Simulation summary

Q: What does DFT-r2SCAN give for C substituting for Si at the coincidence interface of tetragonal WSi2(110) with Ti-terminated TiN(111) (one solute atom per 0.71 nm², matched at 4:9 surface cells, rotated by 0.2°, TiN strained by 1.2% and 0.4%) (remark: not checked against measurements; an idealized interface, with no sites tried inside the TiN; the conductor would break within itself first)?
A: The free-surface segregation energy from a substitutional site in bulk WSi2 (negative if bound) (solute on the TiN fracture surface) is -2.56 eV.

Q: What does B3LYP-D4/C-PCM give for Ga(OH)2(H2O)-OIn(OH)2(H2O) dissolved in water (before any attack on the bond shown by the dash, its lowest tautomer has a proton moved)?
A: The Ga-O distance (bond to the leaving group) is 1.930 Å.

Task: estimate the PBEsol + Landauer transport result for Ti substituted for Si at the (101) twin boundary in TiSi2 (C54 structure) (solute coverage 1.24 nm⁻², axes a < b < c) (remark: the same calculation in r2SCAN missed its lab check on pure metals' clean boundaries; may not be converged).
Answer: specific resistance added to the clean boundary's 0.491 fΩ m², specific resistance 1.46 fΩ m², mean electron reflection probability 48.4 % and Landauer conductance per area 0.3315 ×10¹⁵ S/m²

Q: What does transition-state theory on optB88-vdW//r²SCAN+rVV10 (no better than guessing on published processes) give for the initial uptake of bis(tert-butylimido)bis(dimethylamido)molybdenum with no inhibitor on Pt(111) (clean) vs. a-SiO2 (4.1 OH nm⁻²) (gas-phase precursor at a pressure of 10 Pa) (remark: r2SCAN+rVV10 missed its lab check on sticking probabilities; first steps on ideal surfaces, not a film's selectivity; one patch of a glass that a learned potential made; the slab has a lower form; this approach missed its lab check on selectivity; uptake on Pt(111) may be too high; uptake on SiO2 may be too high)?
A: The log10 of the uptake rate on Pt(111) over that on SiO2 (150 °C) is 0.0, the log10 of the uptake rate on Pt(111) over that on SiO2 (250 °C) is 0.0 and the log10 of the uptake rate on Pt(111) over that on SiO2 (350 °C) is 0.0.

Task: estimate the RPBE result for the Σ9 (11 11 -1)/(-1-11)[1-10] asymmetric tilt grain boundary in fcc Cu (remark: not checked against measurements).
Answer: work of separation 1.78 J/m²

Task: estimate the r²SCAN-D4/SMD//B3LYP-D4 result for the aqueous cleavage of the Al-N bond of Al(OH)2(H2O)-NHAl(OH)2(H2O) (a cluster model of AlN) by H2O2 (keeping its O-O bond) (3 further explicit waters, etchant at 1 mol/L, a path on which the metal first binds the new group) (remark: this method missed its lab check; includes the metal's uptake of water; the metal may hold too few waters; forms with a further bridge, which can be much lower, were left out).
Answer: Gibbs energy of the product complex relative to the separated reactants (25 °C) -37.7 kJ/mol

Task: estimate the LAK on r²SCAN geometries result for ZnO (P63mc) with In on 1.39% of the Zn sites (5.9×10²⁰ cm⁻³) (periodic array of neutral dopants, at the undoped r2SCAN lattice, no spin-orbit coupling) (remark: not checked against measurements).
Answer: shift of the valence band edge on doping (aligned at the host's cores) -0.015 eV, spectral weight kept by the valence band edge 98 %, share of the valence band edge on In 0.0 %, shift of the conduction band edge on doping (aligned at the host's cores) -0.080 eV, spectral weight kept by the conduction band edge 98 % and share of the conduction band edge on In 3.9 %

Task: estimate the r²SCAN+rVV10 result for a surface Si atom (bonded to 3 O, and to C of the adsorbate; 1.3 Å below the adsorbate-free surface's top heavy atom) beside reacted CO (inserted into a surface Si-O bond) on dehydrated a-SiO2 (strained, exposed Si sites, 1.4 free OH nm⁻²) (surface coverage 0.69 nm⁻²) (remark: one small patch, and a learned potential made the glass; the surface is metastable, as it has a lower form; other products may be lower).
Answer: shortest bond length Si-O 1.63 Å, longest bond length Si-O 1.66 Å and bond length Si-C (to the adsorbate) 1.91 Å